{"formula": "Y2Ni2Te", "sg": "P-6m2", "case": "-1% biaxial strain in the (0001) plane", "xc": "PBEsol+DMFT", "largest lasting magnetic moment of any d shell in the paramagnetic regime [μB]": 0.110, "maximum instantaneous local moment of a d shell [μB]": 1.012, "quasiparticle mass renormalisation": 1.235}
{"formula": "TiSi3O8", "sg": "P-4, No. 81", "xc": "PBEsol+DMFT", "largest lasting magnetic moment of any d shell in the paramagnetic regime [μB]": 0.000, "maximum instantaneous local moment of a d shell [μB]": 1.203}
{"formula": "NiAs-type NbS", "xc": "PBEsol+DMFT", "largest lasting magnetic moment of any d shell in the paramagnetic regime [μB]": 0.145, "maximum instantaneous local moment of a d shell [μB]": 1.687, "quasiparticle mass renormalisation": 1.117}
{"formula": "AuCoP", "sg": "P4/nmm, No. 129", "xc": "PBEsol+DMFT", "largest lasting magnetic moment of any d shell in the paramagnetic regime [μB]": 0.137, "maximum instantaneous local moment of a d shell [μB]": 1.363, "quasiparticle mass renormalisation": 1.206}
{"formula": "Ti2SiN", "sg": "P6_3/mmc, No. 194", "xc": "PBEsol+DMFT", "largest lasting magnetic moment of any d shell in the paramagnetic regime [μB]": 0.078, "maximum instantaneous local moment of a d shell [μB]": 1.560, "quasiparticle mass renormalisation": 1.147}
{"formula": "Co3Al2Ga", "sg": "P-3m1", "xc": "PBEsol+DMFT", "largest lasting magnetic moment of any d shell in the paramagnetic regime [μB]": 0.163, "maximum instantaneous local moment of a d shell [μB]": 1.333, "quasiparticle mass renormalisation": 1.421}
{"formula": "Mo2N", "sg": "Pmmn", "xc": "PBEsol+DMFT", "largest lasting magnetic moment of any d shell in the paramagnetic regime [μB]": 0.075, "maximum instantaneous local moment of a d shell [μB]": 1.739, "quasiparticle mass renormalisation": 1.124}
{"formula": "Sc2CoIn", "sg": "P4/mmm, No. 123", "case": "(100) biaxial strain, ε = -1.5%", "xc": "PBEsol+DMFT", "largest lasting magnetic moment of any d shell in the paramagnetic regime [μB]": 0.566, "maximum instantaneous local moment of a d shell [μB]": 1.515, "quasiparticle mass renormalisation": 1.730}
{"formula": "Ta5V", "sg": "Cmmm, No. 65", "xc": "PBEsol+DMFT", "largest lasting magnetic moment of any d shell in the paramagnetic regime [μB]": 0.544, "maximum instantaneous local moment of a d shell [μB]": 1.933, "quasiparticle mass renormalisation": 1.135}
{"formula": "Ni7Al", "sg": "I4/mmm", "case": "+0.75% biaxial strain in the (100) plane", "xc": "PBEsol+DMFT", "largest lasting magnetic moment of any d shell in the paramagnetic regime [μB]": 0.281, "maximum instantaneous local moment of a d shell [μB]": 1.041, "quasiparticle mass renormalisation": 1.973}
{"formula": "CoGa2", "sg": "P4/mmm, No. 123", "case": "(110) biaxial strain, ε = -1%", "xc": "PBEsol+DMFT", "largest lasting magnetic moment of any d shell in the paramagnetic regime [μB]": 0.119, "maximum instantaneous local moment of a d shell [μB]": 1.363, "quasiparticle mass renormalisation": 1.244}
{"formula": "Mn3FeNi2", "sg": "P4/mmm, No. 123", "case": "(110) biaxial strain, ε = +3%", "xc": "PBEsol+DMFT", "largest lasting magnetic moment of any d shell in the paramagnetic regime [μB]": 3.625, "maximum instantaneous local moment of a d shell [μB]": 3.759}
{"formula": "ZrTiAs", "sg": "I4/mmm, No. 139", "xc": "PBEsol+DMFT", "largest lasting magnetic moment of any d shell in the paramagnetic regime [μB]": 0.222, "maximum instantaneous local moment of a d shell [μB]": 1.644, "quasiparticle mass renormalisation": 1.200}
{"formula": "La2Ni2GeAs", "sg": "P-6m2, No. 187", "xc": "PBEsol+DMFT", "largest lasting magnetic moment of any d shell in the paramagnetic regime [μB]": 0.083, "maximum instantaneous local moment of a d shell [μB]": 1.016, "quasiparticle mass renormalisation": 1.242}
{"formula": "NbPd2P2", "sg": "P-3m1, No. 164", "xc": "PBEsol+DMFT", "largest lasting magnetic moment of any d shell in the paramagnetic regime [μB]": 0.094, "maximum instantaneous local moment of a d shell [μB]": 1.725, "quasiparticle mass renormalisation": 1.072}
{"formula": "L12 CrNi3", "xc": "PBEsol+DMFT", "largest lasting magnetic moment of any d shell in the paramagnetic regime [μB]": 2.721, "maximum instantaneous local moment of a d shell [μB]": 3.215}
{"formula": "CrC", "sg": "Fm-3m, No. 225", "case": "(110) biaxial strain, ε = -0.8%", "xc": "PBEsol+DMFT", "largest lasting magnetic moment of any d shell in the paramagnetic regime [μB]": 0.696, "maximum instantaneous local moment of a d shell [μB]": 2.012, "quasiparticle mass renormalisation": 1.728}
{"formula": "MnP-type PdSi", "sg": "Pnma", "case": "-3% biaxial strain in the (001) plane", "xc": "PBEsol+DMFT", "largest lasting magnetic moment of any d shell in the paramagnetic regime [μB]": 0.000, "maximum instantaneous local moment of a d shell [μB]": 0.775, "quasiparticle mass renormalisation": 1.014}
{"formula": "full-Heusler ScCo2Sn", "xc": "PBEsol+DMFT", "largest lasting magnetic moment of any d shell in the paramagnetic regime [μB]": 0.494, "maximum instantaneous local moment of a d shell [μB]": 1.436, "quasiparticle mass renormalisation": 2.076}
{"formula": "TaWMo4", "sg": "Cmmm, No. 65", "case": "(010) biaxial strain, ε = -3%", "xc": "PBEsol+DMFT", "largest lasting magnetic moment of any d shell in the paramagnetic regime [μB]": 0.021, "maximum instantaneous local moment of a d shell [μB]": 1.728, "quasiparticle mass renormalisation": 1.060}
{"formula": "monoclinic NiP2", "xc": "PBEsol+DMFT", "largest lasting magnetic moment of any d shell in the paramagnetic regime [μB]": 0.000, "maximum instantaneous local moment of a d shell [μB]": 0.951}
{"formula": "TaMoGe2Si2", "sg": "C2/m, No. 12", "xc": "PBEsol+DMFT", "largest lasting magnetic moment of any d shell in the paramagnetic regime [μB]": 0.037, "maximum instantaneous local moment of a d shell [μB]": 1.722, "quasiparticle mass renormalisation": 1.041}
{"formula": "HfMo5", "sg": "P4/mmm, No. 123", "xc": "PBEsol+DMFT", "largest lasting magnetic moment of any d shell in the paramagnetic regime [μB]": 0.089, "maximum instantaneous local moment of a d shell [μB]": 1.760, "quasiparticle mass renormalisation": 1.093}
{"formula": "LaNi2Ga2", "sg": "I4/mmm, No. 139", "xc": "PBEsol+DMFT", "largest lasting magnetic moment of any d shell in the paramagnetic regime [μB]": 0.094, "maximum instantaneous local moment of a d shell [μB]": 1.012, "quasiparticle mass renormalisation": 1.199}
{"formula": "ZrRuNiAl", "sg": "F-43m", "xc": "PBEsol+DMFT", "largest lasting magnetic moment of any d shell in the paramagnetic regime [μB]": 0.115, "maximum instantaneous local moment of a d shell [μB]": 1.429, "quasiparticle mass renormalisation": 1.214}
{"formula": "ScMnRhPt", "sg": "F-43m, No. 216", "xc": "PBEsol+DMFT", "largest lasting magnetic moment of any d shell in the paramagnetic regime [μB]": 3.988, "maximum instantaneous local moment of a d shell [μB]": 4.078}
{"formula": "Ti3W5", "sg": "Im-3m", "xc": "PBEsol+DMFT", "largest lasting magnetic moment of any d shell in the paramagnetic regime [μB]": 0.129, "maximum instantaneous local moment of a d shell [μB]": 1.596, "quasiparticle mass renormalisation": 1.065}
{"formula": "TiS2", "sg": "Pca2_1, No. 29", "xc": "PBEsol+DMFT", "largest lasting magnetic moment of any d shell in the paramagnetic regime [μB]": 0.000, "maximum instantaneous local moment of a d shell [μB]": 1.465}
{"formula": "NbZrCGe", "sg": "P-6m2, No. 187", "xc": "PBEsol+DMFT", "largest lasting magnetic moment of any d shell in the paramagnetic regime [μB]": 0.119, "maximum instantaneous local moment of a d shell [μB]": 1.699, "quasiparticle mass renormalisation": 1.050}
{"formula": "isoferroplatinum (FePt3)", "xc": "PBEsol+DMFT", "remark": "not the ground state", "largest lasting magnetic moment of any d shell in the paramagnetic regime [μB]": 2.923, "maximum instantaneous local moment of a d shell [μB]": 3.060}
{"formula": "CrNi3S4", "sg": "P-43m, No. 215", "xc": "PBEsol+DMFT", "largest lasting magnetic moment of any d shell in the paramagnetic regime [μB]": 0.214, "maximum instantaneous local moment of a d shell [μB]": 1.915, "quasiparticle mass renormalisation": 1.525}
{"formula": "ZnPd3", "sg": "I4/mmm, No. 139", "xc": "PBEsol+DMFT", "largest lasting magnetic moment of any d shell in the paramagnetic regime [μB]": 0.026, "maximum instantaneous local moment of a d shell [μB]": 0.579, "quasiparticle mass renormalisation": 1.043}